DFT results

Within DFT-r2SCAN, Nb6AlIn (Pm-3) is found to have a computed Eg of 0.00 eV.

the (100) θ-Al2O3 surface (C2/m, monoclinic) (17.4 Å thin film) was studied in SCAN, where its computed Eg equals 4.95 eV. Measurements on bulk Al2O3 (θ, C2/m) find a band gap of 7.4 eV.

An atomically thin sheet of 1T-HfSe2 (P-3m1, trigonal) (number of layers: 2) was studied in PBE+D3(BJ), where its computed Eg equals 0.42 eV. Experiment gives HfSe2 (P-3m1) a band gap of 1.13 eV (n-type).

Within DFT-PBE, rhombohedral ScLaH4 (R-3m, rhombohedral) is found to have a computed Eg of 0.00 eV.